DFT results

At the RPBE on r2SCAN+rVV10 geometries level, a ferroelectric Pca2_1 HfO$_{2}$(001) film sandwiched between Ti-terminated TiN(111) electrodes under short-circuit conditions (8 cation planes thick, rock-salt TiN strained to fit the film, abrupt single-domain model, polarization counted from cubic fluorite, with 1/2 O added and 1/2 H added for each outermost cation at its top interface, polarized away from the top interface) (remark: not checked against measurements; includes any change in the interface's reconstruction) shows a reaction energy for hydroxylating the stoichiometric interface from O$_{2}$ and H$_{2}$ at 0 K, uncorrected of -4.85 eV per OH added.